Ta2NbW3Mo6 in Immm was studied in r2SCAN, where its ρλ figure of merit along the worst transport axis equals 8.50 ×10⁻¹⁶ Ω m².

tetragonal GaZn3Pd4Sr2 in P-4m2 was studied in r2SCAN, where its ρλ figure of merit along the worst transport axis equals 26.9 ×10⁻¹⁶ Ω m².

NiSi3P2 in P1 was studied in r2SCAN, where its ρλ figure of merit along the worst transport axis equals 442 ×10⁻¹⁶ Ω m².

orthorhombic Am2CeN3 in Immm was studied in r2SCAN, where its ρλ figure of merit along the worst transport axis equals 55.5 ×10⁻¹⁶ Ω m² and its spin polarization of the current equals 81 %.

MgRh3B in Imm2 was studied in r2SCAN, where its ρλ figure of merit along the worst transport axis equals 17.2 ×10⁻¹⁶ Ω m² and its spin polarization of the current equals 1 %.

Within r2SCAN, monoclinic InIr2Y4Ge4 in C2/m is found to have a ρλ figure of merit along the worst transport axis of 34.1 ×10⁻¹⁶ Ω m².

monoclinic Ba6PI3Br2 in C2/m was studied in r2SCAN+rVV10, where its ρλ figure of merit along the worst transport axis equals 34.8 ×10⁻¹⁶ Ω m².

Within r2SCAN, hexagonal Rh6SrSiSb3 in P-6m2 is found to have a ρλ figure of merit along the worst transport axis of 28.2 ×10⁻¹⁶ Ω m².

Within r2SCAN, tetragonal Al8Mn4Tm in I4/mmm is found to have a ρλ figure of merit along the worst transport axis of 36.9 ×10⁻¹⁶ Ω m².

trigonal Ta3HfC2 in P-3m1 was studied in r2SCAN, where its ρλ figure of merit along the worst transport axis equals 25.4 ×10⁻¹⁶ Ω m².

Within r2SCAN, PtCuZn2 in Pmmn is found to have a ρλ figure of merit along the worst transport axis of 13.2 ×10⁻¹⁶ Ω m².

Within r2SCAN, tetragonal SnAg2SrGe in I4mm is found to have a ρλ figure of merit along the worst transport axis of 19.2 ×10⁻¹⁶ Ω m².